Calculated properties

According to HSE06 on r²SCAN geometries, an O atom (bonded to 4 Zn; 2.97 Å from the defect) at an O vacancy holding one H (charge -1; as H on metal; the missing O was bonded to 2 In and 2 Zn; nearest metals Zn at 1.9 Å, In at 2.1 Å, Zn at 2.4 Å, In at 2.5 Å and Zn at 2.9 Å) in a-In-Zn-O (cation ratio In:Zn = 1:2) (remark: such values missed their lab check; a learned potential made the glass; it may ionize in a larger cell; metals trap two of the electrons, and in HSE06 such forms are almost never as stable as charge +1; includes a lasting rearrangement of the glass) has a ¹⁷O quadrupolar coupling constant C_Q of 2.62 MHz.
According to r²SCAN+rVV10, a 9-cation-layer (11-20) free-standing slab of La<sub>2</sub>O<sub>3</sub> in the hexagonal P-3m1 phase (indexed on a 3.9 × 3.9 × 6.1 Å cell, bare) (remark: the same calculation in HSE06 missed its lab check; the k-mesh can miss a band edge) has a bulk-referenced ionization potential (average of the two surfaces) of 4.37 eV.
At the DFT-r2SCAN level, an O atom (bonded to 2 In and 1 Ga at 1.89 to 2.13 Å) in a-In-Ga-O (cation ratio In:Ga = 1:2) (defect-free, quenched sample 7) (remark: such values missed their lab check; a learned potential made the glass) shows a ¹⁷O quadrupolar coupling constant C_Q of 5.54 MHz and an asymmetry parameter η of the electric field gradient tensor of 0.21.
According to DFT-r2SCAN, an O atom (bonded to 4 In; 3.88 Å from the defect) at an O vacancy (charge +2; the missing O was bonded to 3 In and 1 Ga; nearest metals Ga at 2.2 Å, In at 2.3 Å, In at 2.8 Å and Ga at 3.9 Å) in amorphous 10:1:1 indium-gallium-zinc oxide (remark: not checked against measurements; a learned potential made the glass; includes a lasting rearrangement of the glass; without the cell's charged background, about 0.2 eV higher per unit of positive charge; with the core hole its sign may differ) has an O 1s binding energy shift without final-state effects, relative to the O average in the defect-free film of 0.27 eV and an initial-state O 1s core-level binding energy shift relative to the same atom in the defect-free structure of 0.16 eV.
According to transition-state theory on r²SCAN+rVV10, the reaction SiCl2(g) + CH3* → CH2(SiHCl2)* (insertion in a surface bond) at a surface Si atom on 3C-SiC(001)-2x1, H-covered except at the site (a neighbouring Si bears H, 1.52 nm² cell) (remark: not checked against measurements) has a log₁₀ of the rate of crossing the barrier from the gas, per free site, in s⁻¹, at p = 1 Torr and T = 1100 °C of -3.3, a log₁₀ of the rate of crossing the barrier from the gas, per free site, in s⁻¹, at p = 1 Torr and T = 1350 °C of -2.4, a log₁₀ of the rate of crossing the barrier from the gas, per free site, in s⁻¹, at p = 1 Torr and T = 1600 °C of -1.7 and a lg(k/s⁻¹), adsorbed state → TS, at 1100 °C of 6.2.
According to PBEsol on r²SCAN+rVV10 geometries, a shorted capacitor of tetragonal (P4mm) BaTiO3 (001) between Pt(001) electrodes (17 cation planes thick, ending in TiO2, fcc Pt strained to fit the film, abrupt single-domain model, with Hf in place of all the outermost cations at its top interface, polarized toward the top interface, reached by spontaneous reversal from the opposite polarity) (remark: not checked against measurements; a band edge may be pinned at the Fermi level; carriers spilled into the film in r2SCAN+rVV10, so barriers and fields reflect a pinned band edge, not the interface in the reference capacitor) has a shift of the top interface's electron barrier from the stoichiometric interface's (with the stoichiometric capacitor polarized the opposite way) of 0.15 eV.
At the HISS level, an O vacancy with added NH near the a-La<sub>2</sub>O<sub>3</sub>/a-SiO<sub>2</sub> interface (1.8 Å into the amorphous La2O3 from interface 1) (remark: one site in one model; the passivant doesn't stay bonded at the defect; includes a wider rearrangement of the stack; an unsure charge correction; the same calculation in HSE06 missed its lab check) shows a +6/+4 CTL referenced to the VBM of amorphous La<sub>2</sub>O<sub>3</sub> of 2.29 eV and a +4/0 CTL referenced to the VBM of amorphous La<sub>2</sub>O<sub>3</sub> of 2.79 eV.
At the rev-vdW-DF2 level, the reaction Al(C2H5)3* → Al(C2H5)2* + C2H5* on Al-terminated γ-TiAl(110) precovered with 17.5 F per nm² (1.37 nm² cell) (remark: this method missed its lab check on clean surfaces' barriers; the layer has a lower arrangement that the search missed; the barrier may be too high, as the path starts above the reactants' lowest state; the surface itself rearranges; the search may have missed a lower arrangement of the layer; may include a further rebuilding of the surface; it binds differently on the clean surface) shows a transition-state energy relative to that on the clean surface, both referenced to the gas phase of 0.81 eV.
According to LAK on r²SCAN geometries, an O atom (bonded to 2 Ga and 1 Zn; 2.96 Å from the defect) at an O vacancy holding two H (charge 0; as two H on metals; the missing O was bonded to 2 Ga and 1 Zn; nearest metals Ga at 1.8 Å, Zn at 2.0 Å, Zn at 3.0 Å, Zn at 3.1 Å and Ga at 3.2 Å) in a-Ga-Zn-O (cation ratio Ga:Zn = 1:1) (remark: such values missed their lab check; a learned potential made the glass; includes a lasting rearrangement of the glass; the sign means little, as η is near 1) has a ¹⁷O quadrupolar coupling constant C_Q of 3.71 MHz.
According to one-shot HSE06 on r²SCAN+rVV10 orbitals and geometries, a free-standing wurtzite (P6_3mc) ZnO(0001) slab with 10 cation layers (2×2 cell, with 2 × (OH⁻ added on the positive face and H⁺ added on the negative face) per 36 Å² cell) (remark: not checked against measurements; sensitive to the arrangement of H; the k-mesh can miss a band edge) has an electron affinity from the bulk CBM at the positive polar surface of 3.03 eV and a depth of the bulk conduction band minimum below the vacuum level of the negative polar face of 3.10 eV.
At the r²SCAN molecular dynamics level, the recoil ejection of H from the surface of hydroxylated α-Al2O3(0001), with 15.3 bridging OH per nm² (kick along the outward normal to the H atom, which has 1 H-O bond to the surface and is outermost, 1.37 nm² cell at 0 K) (remark: not checked against measurements; from the kinematics of one elastic head-on hit from behind, so not a sputtering threshold) shows a binary-collision lower limit on the He ion energy needed for the threshold recoil of 8.06 eV, a binary-collision lower limit on the Ne ion energy needed for the threshold recoil of 28.6 eV, a binary-collision lower limit on the Ar ion energy needed for the threshold recoil of 54.0 eV, a binary-collision lower limit on the Kr ion energy needed for the threshold recoil of 110 eV, a binary-collision lower limit on the Xe ion energy needed for the threshold recoil of 171 eV and a critical electron-beam energy for recoil ejection of 2.38 keV.
At the RPBE//rev-vdW-DF2 level, the surface reaction CH<sub>3</sub>CH<sub>2</sub>I_ads → CH<sub>3</sub>CHI_ads + H_ads on Mo(110) with 10.7 × 10¹⁴ cm⁻² of preadsorbed O (1.12 nm² cell) (remark: the layer rearranges into a higher form than its reference, and a lower one may exist; an adsorbed state may be short-lived; the layer rearranges into a lower form than its reference; the layer has a lower arrangement that the search missed; further bonds break past the saddle) shows a reverse activation energy relative to the separately adsorbed products of 0.65 eV.
According to DFT-HSE06, an O vacancy with added H and Cl near the interface of SiO2 on Si0.75Ge0.25(001) strained to Si (0.3 Å into the Si0.75Ge0.25 from interface 1) (remark: one site in one model; not checked against measurements) has a passivation energy with atoms taken from or released to H<sub>2</sub> and Cl<sub>2</sub> molecules, E<sub>F</sub> at mid-gap of Si<sub>0.75</sub>Ge<sub>0.25</sub> (negative exothermic) of -1.79 eV and a passivation reaction energy (negative if exothermic) from HCl (Fermi level at mid-gap of Si0.75Ge0.25) of -0.81 eV.
At the DFT-HSE06 level, a defect pair of a titanium-for-hafnium substitution and a fluorine-for-oxygen substitution in o-HfO<sub>2</sub> [Pca2<sub>1</sub>] (charge 0, spin 1/2, on the O site with 3 Hf at a mean 2.10 Å, about C1 symmetry, nucleus: Hf with 7 O at 2.04 to 2.23 Å, 3.33 Å from the atom with the most spin) (remark: hardly checked against measurements for such a metal; the electron may be partly the host's own; the isotropic part lacks core polarization) shows a principal component of A(¹⁷⁷Hf) with the smallest absolute value of 10.0 MHz, a ¹⁷⁷Hf principal hyperfine coupling constant (middle by magnitude) of 10.6 MHz and a ¹⁷⁷Hf A-tensor eigenvalue of largest magnitude of 10.9 MHz.
At the LAK on r²SCAN geometries level, an O atom (bonded to 1 In and 2 Ga; 3.67 Å from the defect) at interstitial H (charge +1; as a hydroxyl; nearest metals Ga at 2.3 Å, Ga at 2.5 Å, Ga at 2.6 Å, Ga at 2.7 Å and Ga at 2.9 Å) in a-In-Ga-O (cation ratio In:Ga = 1:5) (remark: such values missed their lab check; a learned potential made the glass; the sign means little, as η is near 1) shows a ¹⁷O quadrupolar coupling constant C_Q of -5.36 MHz.
According to r²SCAN+rVV10, the etch step Cl2(g) → Cl (on a further Si) + Cl (on the site's own Si and its neighbour Si), with the surface's Si-Si and Si-Si parted (the first reaction of Cl2 near the Si-Si back bond of (*Si)(*SiH)2SiCl) on Si(110) surface with each topmost Si atom bonded to one H atom (1.25 nm² cell) (remark: not checked against measurements) has an energy of adsorption before reaction (negative = favourable) of -0.20 eV and a reaction energy from separated reactants to product of -0.58 eV.
According to DFT-HSE06, C on O's site with added H near the interface of amorphous Al2O3 on amorphous InGaZnO4 (6.9 Å into the amorphous InGaZnO4 from interface 1) (remark: one site in one model; its depth differs with its charge; this method missed its lab check) has a C-13 A<sub>iso</sub> for the atom with the most unpaired spin in the +4 charge state of 105.3 MHz.
According to RPBE, diffusion of the pair of substitutional As and a vacancy on Si sites along the (103)[010] symmetric tilt grain boundary in C11b WSi2 (remark: not checked against measurements) has a defect segregation energy, E<sub>seg</sub>, from the WSi<sub>2</sub> bulk to the boundary (negative for attraction) of -1.03 eV.
According to DFT-r2SCAN, an In atom (bonded to 6 O; 2.92 Å from the defect) at an O vacancy holding two H (charge 0; as two H on metals; the missing O was bonded to 4 In; nearest metals In at 2.0 Å, In at 2.2 Å, In at 2.3 Å, In at 2.4 Å and In at 3.3 Å) in am-In<sub>2</sub>O<sub>3</sub> (remark: not checked against measurements; a learned potential made the glass; with the core hole its sign may differ) has an In 1s binding energy shift without final-state effects, relative to the In average in the defect-free film of 0.16 eV and an initial-state In 1s core-level binding energy shift relative to the same atom in the defect-free structure of 0.10 eV.
At the r²SCAN on r²SCAN+rVV10 geometries level, an unsupported 6-cation-layer (100) slab cleaved from ferroelectric o-Hf<sub>0.5</sub>Zr<sub>0.5</sub>O<sub>2</sub> (Pca21) (polar axis c, Hf and Zr in alternate planes, 1×2 cell, bare, doped with 2 Dy for Hf and 1 O vacancy per 51 Å² cell, dopants in the second cation layer at the face with the lower vacuum level before doping) (remark: not checked against measurements; the doped film is only metastable) shows a Dy solution energy with bixbyite Dy<sub>2</sub>O<sub>3</sub> as the Dy source and monoclinic HfO<sub>2</sub> as the sink of 0.559 eV per Dy and a vacuum-level offset relative to its undoped value (high-E<sub>vac</sub> face minus low-E<sub>vac</sub> face, labelled prior to doping) of 0.37 eV.
At the DFT-r2SCAN level, an In atom (bonded to 4 O and 1 H; to 5 O without the defect; 2.01 Å from the defect) at an O vacancy with one H 3.4 Å away (charge -1; as H on metal; the missing O was bonded to 3 In and 1 Zn; the metals nearest to the vacant site are In at 1.7 Å, In at 2.0 Å, In at 2.4 Å, In at 2.5 Å and Zn at 3.7 Å) in a-In-Zn-O (cation ratio In:Zn = 5:1) (remark: such values missed their lab check, which had only other elements; a learned potential made the glass; the structure isn't a minimum in HSE06; it may ionize in a larger cell; metals trap two of the electrons, and in HSE06 such forms are almost never as stable as charge +1) shows a quadrupole coupling constant C_Q of ¹¹⁵In of 134 MHz and an asymmetry parameter η of the electric field gradient tensor of 0.69.
At the optB86b-vdW on r²SCAN geometries level, gallium impurity atoms dissolved in MoSi<sub>2</sub> [I4/mmm] (rich limits set by the pure elements or spontaneous vacancies, ignoring other compounds) (remark: not checked against measurements; may not be converged with the cell's size; this route is in doubt) shows an equilibrium E<sub>a</sub> for interstitial diffusion from the ground-state site, Mo-rich of 5.91 eV and an equilibrium E<sub>a</sub> for interstitial diffusion from the ground-state site, Si-rich of 5.22 eV.
At the r²SCAN ΔSCF on HSE06 geometries level, a Zr atom (bonded to 6 O at 2.03 to 2.63 Å; 4.4 Å from the defect's centre; 6.0 Å into the amorphous Hf0.5Zr0.5O2 from the interface) at interstitial H (charge +1; 4.6 Å into the amorphous Hf0.5Zr0.5O2 from the interface) in a stack of a-Hf<sub>0.5</sub>Zr<sub>0.5</sub>O<sub>2</sub>/a-SiO<sub>2</sub> stack (remark: atoms' shifts narrowly missed their lab check; one small model of the interface) shows a ΔBE(Zr 3d) vs. the interior mean of defect-free amorphous Hf<sub>0.5</sub>Zr<sub>0.5</sub>O<sub>2</sub> of 0.43 eV.
According to r²SCAN-D4/SMD//B3LYP-D4, oxidation of the Si-Si bond of cluster-model silicon, SiF<sub>3</sub>-SiF<sub>3</sub>, by the HO<sub>2</sub>⁻ ion in water (3 further explicit waters, etchant at 1 mol/L, multistep oxidation) (remark: this method missed its lab check) has a ΔG of the product complex vs. separated reactants (25 °C) of -667.6 kJ mol⁻¹.
At the harmonic transition-state theory on optB88-vdW//rev-vdW-DF2 level, the reaction SiH3CH3* → CH3* + SiH3* on Si-terminated MnP-type RhSi(011) (axes b < a < c) precovered with 10.1 F per nm² (1.58 nm² cell) (remark: the same calculation in rev-vdW-DF2 missed its lab check on clean surfaces' barriers; the surface itself rearranges; the layer rearranges into a lower form than its reference; the layer has a lower arrangement that the search missed; the saddle has no imaginary mode on a rigid slab; counts from the reactant's rearranged layer; the top may be too high, as its layer is in a higher form than the reactant's; may include a further rebuilding of the surface) shows a log10 of the forward rate constant in s⁻¹ at 200 °C of -7.0, a log10 of the forward rate constant in s⁻¹ at 300 °C of -3.7 and a log10 of the forward rate constant in s⁻¹ at 400 °C of -1.5.
At the ωB97M-V/SMD//B3LYP-D4 level, the intermediate in the aqueous oxidation of the Si-Si bond of SiH(OH)2-SiH3 (a cluster model of silicon) by H2O2 with F⁻ (3 further explicit waters, etchant at 1 mol/L, its parts already together, multistep oxidation; at this point: adduct) shows a Wiberg bond index of the Si–Si bond to the leaving group of 0.89, an IAO charge on the central Si atom of 1.24 e and an IAO charge on the leaving Si of 0.26 e.
According to RPBE on rescaled r²SCAN geometries, a free-standing (112) slab, 0.68 nm thick, of NbAs [I4<sub>1</sub>md] (6 atomic layers, unlike faces with the top one Nb-terminated, with 3.2 F atoms/nm² adsorbed in an ordered layer on the top face, 300 K, current along [11-1]) (remark: not checked against measurements; functionals differ widely on its moments; very sensitive to the Fermi level) has a ballistic conductance normalised to width of 1.02 G₀/nm, a ballistic electrical conductance divided by cross-section area of 0.115 ×10¹⁵ S/m², a ballistic conductance per area normalized to the bulk value of 3.61, a σ/σ<sub>bulk</sub> (same constant τ) of 1.55 and a majority-spin fraction of the ballistic conductance of 40 %.
According to ωB97M-V/SMD//B3LYP-D4, the third intermediate in the aqueous cleavage of the Ti-O bond of Ti(OH)3-OSi(OH)3 (a cluster model of a silicate of Ti) by H2O2 (keeping its O-O bond) (3 further explicit waters, etchant at 1 mol/L, a path on which the metal first binds the new group; at this point: with the bond whole and a new group other than water on the metal) has a Ti–O(leaving group) Wiberg bond index of 0.79, an IAO charge on the central Ti atom of 1.47 e and an IAO charge on the leaving O of -0.93 e.
According to PBEsol on HSE06 geometries, a defect pair of a chlorine-for-oxygen substitution and a calcium-for-zirconium substitution in monoclinic ZrO<sub>2</sub> (charge -2, spin 1/2, on the O site with 3 Zr at a mean 2.09 Å, about C1 symmetry, nucleus: Zr with 7 O at 2.07 to 2.29 Å, 3.11 Å from the atom with the most spin) has an atomic spin population (Voronoi partitioning) of 0.173 electrons.
At the level of a mean-field microkinetic model on optB88-vdW//rev-vdW-DF2 (worse than guessing on published processes), Cu(P(CH<sub>3</sub>)<sub>3</sub>)(acac)/SiH<sub>4</sub> thermal ALD of Cu on Cu(111) (doses: 10 Pa for 2 s then 100 Pa for 10 s, with 5 s purges, acac: acetylacetonate) (remark: this model missed its lab check; the model has no sink for the precursor's carbon, so any that stays limits growth; no growth of Cu, with solid SiO2 favoured; that may be false, as this functional puts deposition too far uphill; not yet steady) shows a net growth per cycle (GPC) of Cu at 200 °C of 0.040 atoms/nm² and a net growth per cycle (GPC) of Cu at 300 °C of 0.083 atoms/nm².
At the DFT-r2SCAN level, an O atom (bonded to 1 In, 1 Ga and 1 Zn; 3.52 Å from the defect) at an O vacancy (charge +2; the missing O was bonded to 4 Zn; nearest metals Zn at 2.2 Å, Zn at 2.5 Å, Zn at 2.6 Å, Ga at 3.3 Å and Ga at 3.6 Å) in amorphous In-Ga-Zn oxide (In:Ga:Zn = 1:1:2) (remark: not checked against measurements; a learned potential made the glass; without the cell's charged background, about 0.2 eV higher per unit of positive charge; with the core hole its sign may differ) shows an O 1s binding energy shift without final-state effects, relative to the O average in the defect-free film of 0.00 eV and an initial-state O 1s core-level binding energy shift relative to the same atom in the defect-free structure of 0.17 eV.
At the DD-RSH-CAM level, a lead-for-germanium substitution in cristobalite-like GeSe<sub>2</sub> [I-42d] (remark: spin-orbit coupling matters here, and is left out; a charge may not be stable) shows a (0/2+) level relative to the valence band maximum of 0.12 eV and a (0/2+) level's depth below the conduction band minimum of 2.73 eV.